{"compound": "La5P4S", "space_group": "#139", "system": "(110) face, 11.9 Å film", "method": "HSE06", "remark": "doubtful: it includes the strain energy of another functional's geometry", "surface energy [J/m2]": 0.63}